DFT results

* K₂PbHfSe₄ (potassium lead hafnium selenide) (P2/m): hybrid DFT (HSE06) formation energy per atom -1.27 eV atom⁻¹
* WNbGe₂Si₂ (C2/m): DFT (PBEsol) mean atomic volume 14.7 Å³ per atom
* Ba₃CaSn₂O₉ (barium calcium tin oxide) (P3̄m1), (101̄0)-plane biaxial strain: -2%: DFT (r2SCAN) average DOS within approximately ±0.4 eV of the Fermi level 0.819 states/eV per atom, strain energy per atom 7.790 meV per atom, average in-plane stress (σxx + σyy)/2 (tensile > 0) -3.903 GPa
* Al₄RuCo₅WTi (Pmmm): DFT (r2SCAN) average DOS within approximately ±0.4 eV of the Fermi level 0.324 states/eV per atom, spin polarisation near the Fermi level 57.76 %, largest local spin magnetic moment μ_spin 0.961 μB
* C10H4N2S2 (P-1), at 4 GPa: rVV10 lowest zone-centre optic mode frequency (negative when imaginary) 73.43 cm-1
* CdGaSbS (R3m), +3% biaxial strain in the (11-20) plane: hybrid DFT (HSE06) calculated electronic band gap 0.42 eV
* ScPd₆Ge₂ (scandium palladium germanide) (P6̄2m): DFT (PBEsol) mean atomic volume 15.1 Å³ per atom
* Mn₅Pt₄Au intermetallic (P4/mmm), ferromagnetic order: hybrid DFT (HSE06) calculated electronic band gap 0.00 eV